First-principles data

Formula & Space group & Case & experimental value & Theory & Remark & Result \\
\hline
Fe3 Li2 Na3 O15 Ti2 Zr2 & P321 & - & - & HSE06 & - & calculated direct gap E$_g$^dir 3.21 eV; crystal density 4.22 g/cm³; ΔE vs. competing phases 78 meV/atom \\
Na$_2$W$_4$O$_{13}$ (sodium tungsten oxide) & P$\bar{1}$ & - & - & r2SCAN & - & crystal density 6.49 g/cm³; ΔE vs. competing phases 76 meV/atom \\
intermetallic Nb$_2$PdSn$_2$ & Pmna & - & - & r2SCAN & - & net spin moment 0.00 μ_B/atom \\
YFeC (yttrium iron carbide) & P4$_2$/mmc & - & - & r2SCAN & - & bulk modulus B$_0$ 118 GPa \\
H1 Ni1 O4 Ru1 & Pm & - & - & r2SCAN+U & - & G-modulus 90 GPa; elastic modulus (E) 225 GPa \\
Co$_5$Si$_3$ (cobalt silicide) & P6$_3$/mcm & - & - & r2SCAN & - & max. atomic moment 1.06 Bohr magnetons; μ_0M_s 0.63 T; abs(P(E$_F$)) 53 %; energy advantage of parallel spin alignment over the best alternative arrangement 31 meV per magnetic atom \\
PtAl$_4$Ge$_5$ (platinum aluminum germanide) & C2/m & - & - & r2SCAN & - & average volume per atom 20.6 Å3/atom \\
Sr$_2$PtI$_2$ (strontium platinum iodide) & P$\bar{3}$m1 & light: sun, lifetime: 1, gap: HSE06, bands: semilocal & - & AMSET (on r2SCAN's bands) & - & electron mobility in the cell 23.6 cm2/V·s; hole mobility in the cell 9.4 cm2/V·s \\
intermetallic Ta$_2$PtSn$_3$ & P$\bar{4}$m2 & - & - & r2SCAN & - & net spin moment 0.00 μ_B/atom \\
Pt3AlO2 & P-3m1 & compare: mixture & - & BEEF-vdW & - & E$_f$ (BEEF-vdW) -1.285 eV per atom; BEEF-vdW ensemble spread in E$_{form}$ 0.216 eV per atom; ensemble spread of the energy of decomposition into competing phases 4 meV/atom; ensemble probability of stability against decomposition into its competing phases 0.00 % \\
B2 O3 & Cc & - & B2 O3 (amorphous): Young's modulus 17 GPa; B2 O3 (amorphous, glass): shear modulus 6.55 GPa (298 K) & r2SCAN & - & G-modulus 170 GPa; elastic modulus (E) 392 GPa \\
Ta4V13Cr3B16 & Pmmm & - & - & r2SCAN & - & average volume per atom 9.9 Å3/atom \\
Al$_2$ZrS$_5$ (aluminum zirconium sulfide) & I4$_1$/amd & - & - & r2SCAN+rVV10 & - & net spin moment 0.00 μ_B/atom \\
intermetallic Zr$_2$FePt & Pmma & - & - & r2SCAN & - & bulk modulus B$_0$ 136 GPa \\
(001) intermetallic Ni$_3$CdZn$_4$ surface & I$\bar{4}$2m & no spin & - & r2SCAN+rVV10 & perhaps lowered by a distortion & surface energy 0.36 J m-2 \\
ScRuMoO6 & P21/c & - & - & r2SCAN & - & average volume per atom 11.0 Å3/atom \\
NaLa2Cu3O6 & P4/mmm & - & - & HSE06 & - & max. atomic moment 0.67 Bohr magnetons; μ_0M_s 0.00 T; energy advantage of parallel spin alignment over the best alternative arrangement -167 meV per magnetic atom \\
intermetallic Co$_3$In$_7$ & Im$\bar{3}$m & double counting: fixed, bands: pbesol, kelvin: 600 & - & PBEsol+DMFT at 600 K with a fixed double counting & - & proportion of states on the magnetic ions at the poorer edge of the DMFT band gap, defined as 0 if the gap is absent or set by a broad band 0.00 % \\
Bi$_2$InTe$_3$ (bismuth indium telluride) & P$\bar{3}$m1 & - & - & r2SCAN+rVV10 & - & crystal density 7.61 g/cm³; ΔE vs. competing phases 31 meV/atom; cohesive energy per atom 2.81 eV per atom; electronic density of states at the Fermi level N(E$_F$) 0.22 per eV per atom \\
LiGd4H3Cl8 & Pm & - & - & r2SCAN & - & crystal density 4.60 g/cm³; ΔE vs. competing phases 41 meV/atom; cohesive energy per atom 4.17 eV per atom \\
CrS (chromium sulfide) & C2/c & - & density 4.14 g/cm³ (monoclinic); CrS (phase not stated): cohesive energy 824 kJ/mol (heats of formation) & r2SCAN & - & crystal density 4.18 g/cm³; cohesive energy per atom 4.10 eV per atom \\
CuSO$_4$·3H$_2$O & Cc & - & - & r2SCAN & - & G-modulus 20 GPa; elastic modulus (E) 52 GPa \\
Li$_2$ZnGe (lithium zinc germanide) & I4/mmm & no spin & Li2ZnGe (low-temperature β, Li2ZnSi type, P-3m1): density 3.77 g/cm³ (X-ray density, X-ray diffraction) & r2SCAN & - & crystal density 4.29 g/cm³; cohesive energy per atom 2.37 eV per atom; electronic density of states at the Fermi level N(E$_F$) 0.215 per eV per atom \\
SrY6HfN8 & Fm-3m & - & - & r2SCAN & - & crystal density 6.49 g/cm³; cohesive energy per atom 6.31 eV per atom \\
Co1 H12 O12 Tl3 & R$\bar{3}$ & - & - & r2SCAN+rVV10 & - & crystal density 5.86 g/cm³; ΔE vs. competing phases 15 meV/atom; cohesive energy per atom 3.68 eV per atom \\
Ni2Sb2Te5 & C2/m & - & - & r2SCAN+rVV10 & - & crystal density 7.14 g/cm³; ΔE vs. competing phases 69 meV/atom; cohesive energy per atom 3.25 eV per atom; electronic density of states at the Fermi level N(E$_F$) 0.42 per eV per atom \\
Ac$_2$CoN$_2$ (actinium cobalt nitride) & I4/mmm & j: 0.44, double counting: following, bands: r2scan, kelvin: 600 & - & r2SCAN+DMFT at 600 K with J = 0.44 eV & - & proportion of states on the magnetic ions at the poorer edge of the DMFT band gap, defined as 0 if the gap is absent or set by a broad band 0.00 % \\
Cl1 F3 Te1 & P4$_1$ & - & - & HSE06 & - & calculated direct gap E$_g$^dir 5.32 eV \\
MnS2 & Fd-3m & - & - & r2SCAN+rVV10 & - & G-modulus 33 GPa; elastic modulus (E) 81 GPa \\
B1 C8 Rb1 & Pm & - & - & r2SCAN+rVV10 & - & average volume per atom 13.8 Å3/atom \\
Fe$_6$In$_7$AlO$_{21}$ (iron indium aluminum oxide) & P6$_3$/m & - & - & r2SCAN+U & - & net spin moment 0.00 μ_B/atom \\
intermetallic Fe$_3$Pd$_2$Pt & P4/mmm & - & - & r2SCAN & - & net spin moment 1.75 μ_B/atom \\